Computed values

## BaLaO (P4/nmm), (101) surface, ending in La over O
r2SCAN+rVV10 results
tensile surface stress averaged over directions: 0.2 N/m

## ScMnRh2 (P4/mmm), (001) surface, ending in half a plane of Rh over ScMn
DFT-r2SCAN results
tensile surface stress averaged over directions: 1.1 N/m

## CoCr3 (Pm-3n, cubic), (111) face, outermost layer a half layer of Cr, subsurface Co
DFT-r2SCAN results
tensile surface stress averaged over directions: -0.4 N/m

## MnPSe3 (R-3, rhombohedral), (10-11) face, outermost layer Se, subsurface Mn, Se, Se and P
r2SCAN+rVV10 results
tensile surface stress averaged over directions: 0.3 N/m

## Sc2Mg2Ag (I4/mmm), (001) surface, ending in Mg over Sc
DFT-r2SCAN results
tensile surface stress averaged over directions: 1.2 N/m

## NdCuIn (P-62m), (10-10) surface, ending in Nd over Cu
DFT-r2SCAN results
tensile surface stress averaged over directions: 0.8 N/m

## PdLaAs2 (Cmcm, orthorhombic), (010) face, outermost layer As, subsurface La
DFT-r2SCAN results
tensile surface stress averaged over directions: 3.2 N/m

## Ruddlesden–Popper Co3La4O10 (P21/c, monoclinic), (10-1) face, outermost layer a half layer of Co, subsurface O
DFT-r2SCAN results
tensile surface stress averaged over directions: 0.8 N/m

## InCo2Y2 (Cmmm, orthorhombic), (001) face, outermost layer a half layer of Y, subsurface Co2In
DFT-r2SCAN results
tensile surface stress averaged over directions: 0.4 N/m

## B2 CoSi, (110) face, outermost layer CoSi, subsurface CoSi
DFT-r2SCAN results
tensile surface stress averaged over directions: 5.9 N/m

## Sn2RuLa5 (Pbam, orthorhombic), (110) face, outermost layer a half layer of La, subsurface Sn
DFT-r2SCAN results
tensile surface stress averaged over directions: 0.7 N/m

## Fe3Si4 (C2/m, monoclinic), (20-1) face, outermost layer Si, subsurface Si and Fe
DFT-r2SCAN results
tensile surface stress averaged over directions: 1.9 N/m

## Nb7Co6 (R-3m), (01-12) surface, ending in NbCo2 over Nb
DFT-r2SCAN results
tensile surface stress averaged over directions: 1.7 N/m

## Pd6Te (R-3m, rhombohedral), (10-11) face, outermost layer a half layer of Te, subsurface Pd
DFT-r2SCAN results
tensile surface stress averaged over directions: 1.7 N/m

## GdH3 (P63/mmc, hexagonal), (10-10) face, outermost layer a half layer of H, subsurface GdH2
DFT-r2SCAN results
tensile surface stress averaged over directions: 1.3 N/m

## LaAsO3 (P21/m), (11-1) surface, ending in O over AsO
DFT-r2SCAN results
tensile surface stress averaged over directions: 1.3 N/m

## Ag2SrGeF8 (P2/m, monoclinic), (101) face, outermost layer F, subsurface F
DFT-r2SCAN results
tensile surface stress averaged over directions: 0.3 N/m

## Y6AuS5 (C2/m), (001) surface, ending in half a plane of AuS2 over 3 Y
DFT-r2SCAN results
tensile surface stress averaged over directions: 1.5 N/m

## PdMgLaGe2 (I-4m2, tetragonal), (001) face, outermost layer a half layer of La, subsurface Ge
DFT-r2SCAN results
tensile surface stress averaged over directions: 1.1 N/m

## Au3Ba2 (Cmcm, orthorhombic), (001) face, outermost layer Au3Ba2, subsurface Au3Ba2
DFT-r2SCAN results
tensile surface stress averaged over directions: 0.5 N/m

## InCuTeS (Cc, monoclinic), (010) face, outermost layer InTe, subsurface S
r2SCAN+rVV10 results
tensile surface stress averaged over directions: 0.3 N/m

## IrBiBa2O6 (P-1, triclinic), (100) face, outermost layer a half layer of Bi, subsurface O
DFT-r2SCAN results
tensile surface stress averaged over directions: 0.8 N/m

## SbN2F5 (Immm), (010) surface, ending in 2 F over N
r2SCAN+rVV10 results
tensile surface stress averaged over directions: 0.0 N/m

## Cd2TeS (I-42d), (001) surface, ending in half a plane of Cd over TeS
r2SCAN+rVV10 results
tensile surface stress averaged over directions: 0.1 N/m